Calculated properties

## Pt2B3 [P63/mmc]
r²SCAN results
remark: doubtful: two programs disagree under PBEsol
density: 13.04 g/cc
unit-cell parameter c: 13.55 Å

## PtSi [P4/nmm]
HSE06 results
mean density of states in a window of roughly ±0.2 eV centred on EF: 0.100 states/eV per atom

## Hg2STe [Pmn21], at 1.5 GPa
Stillinger-Weber (force field) results
frequency of the lowest Γ-point optical mode (negative values denote imaginary frequencies): 39.17 cm^-1

## NaCl-type gallium nitride
GGA-PBEsol results
remark: doubtful: two programs disagree under PBEsol
direction-averaged lattice contribution to the thermal conductivity at 300 K: 8.946 W/m·K
direction-averaged lattice contribution to the thermal conductivity at 300 K with every element isotopically pure: 8.994 W/m·K
measured: GaN (wurtzite, P63mc): thermal conductivity 2 W/(cm K)

## SrIrAs [P63/mmc]
HSE12s results
elastic modulus C33: 103.7 GPa
elastic modulus C44: 28.86 GPa
ν_VRH: 0.328
longitudinal wave velocity of the polycrystalline aggregate: 4.061 km/s
shear sound speed (polycrystalline): 2.053 km/s
Debye temperature (elastic): 240.6 K

## rhombohedral PtFe2Ni [R-3m]
GGA-PBEsol results
formation enthalpy: 0.02 eV/atom

## hexagonal Pt3Cu [P63/mmc]
LDA results
atomic volume: 14.0 Å3/atom

## tetragonal LiRu2B2 [P4/mbm]
AM05 results
mean density of states in a window of roughly ±0.2 eV centred on EF: 0.426 states/eV per atom

## hexagonal Ra2SrBr6 [P-62m]
PET-MAD-S 1.6 (machine-learned potential) results
elastic modulus C44: 14.26 GPa
ν_VRH: 0.324
longitudinal wave velocity of the polycrystalline aggregate: 2.919 km/s
shear sound speed (polycrystalline): 1.490 km/s
Debye temperature (elastic): 153.1 K

## CdZn3S2Se2 [Cmm2]
r²SCAN results
static relative permittivity: 9.3

## monoclinic PbCdSn2Se4 [C2/m], under biaxial strain of +3% in the (010) plane
HSE06 results
unit-cell parameter a: 14.37 Å
lattice constant b: 4.162 Å
unit-cell parameter c: 7.619 Å
density: 6.468 g/cc
average nearest-neighbour interatomic distance: 2.890 Å
shortest bond length from Pb to its first coordination sphere: 3.064 Å

## tetragonal ZrVCu2Ge4 [P4mm], constrained to the NbVCu2Ge4 lattice
r²SCAN results
mean density of states in a window of roughly ±0.2 eV centred on EF: 0.230 states/eV per atom

## monoclinic TiPt2Se5Te [Cm], P = 1.5 GPa
rVV10 results
remark: without LO-TO splitting
highest phonon wavenumber at q = 0 (without LO–TO splitting): 292 cm^-1

## ScGaAl2N4 [Cmmm]
r²SCAN results
theoretical Eg^dir: 2.739 eV

## orthorhombic K2PtS2 [Cmc21]
HSE06 results
formation enthalpy: -1.07 eV/atom

## monoclinic Ca5VO6 [C2/m]
PBEsol+SOC results
remark: not the ground state
net magnetic moment μ: 0.25 μB/atom

## CdZn3Se2STe [Cm]
HSE06 results
Γ-point frequency of the computational cell's topmost phonon branch: 276.8 cm^-1
formation energy referenced to the Cm phases of CdZn3S3Te and CdZn3Se3Te: 2.429 meV per atom

## Ti2PtAl5 [Cmmm]
PET-MAD-S 1.6 (machine-learned potential) results
formation enthalpy: -0.67 eV/atom

## AlIn3 [P63/mmc]
rev-vdW-DF2 results
remark: doubtful: it includes the strain energy of another functional's geometry
ΔH_mix from the P63/mmc end members Al and In: 107.9 meV per atom

## AuMg2AlTe4 [I-42m], at 1.5 GPa
GGA-PBEsol results
remark: doubtful
mean clamped-ion dielectric constant: 8.154
directionally averaged long-wavelength refractive index: 2.856

## tetragonal ScCuAg [I4mm]
HSE06 results
theoretical bandgap energy: 0.00 eV

## Zn3In2Se6 [R3]
r²SCAN results
elastic modulus C33: 89.86 GPa
elastic modulus C44: 18.08 GPa
ν_VRH: 0.281
longitudinal wave velocity of the polycrystalline aggregate: 3.709 km/s
shear sound speed (polycrystalline): 2.046 km/s
Debye temperature (elastic): 230.0 K

## rhombohedral GaAlN2 [R-3m]
GGA-PBEsol results
atomic volume: 8.9 Å3/atom

## rhombohedral MgZn3S2Te2 [R3m]
HSE06 results
theoretical bandgap energy: 1.41 eV